Calculated properties

PBEsol on r2SCAN geometries gives an extra Au atom in amorphous Ru72B28 (relaxed from the largest voids, mean over sites) (remark: not checked against measurements; a learned potential made the glass) a solution energy referenced to bulk Au of 1.87 eV.